DFT results

Q: What does PW91 give for In2GaPSb2 (P3m1)?
A: The lowest ω_opt(Γ) (< 0 if imaginary) is 35.56 cm-1.

Q: What does rev-vdW-DF2 give for Ge3Si (C2/m) (+1.6% biaxial strain in the (100) plane)?
A: The lowest ω_opt(Γ) (< 0 if imaginary) is 81.28 cm-1.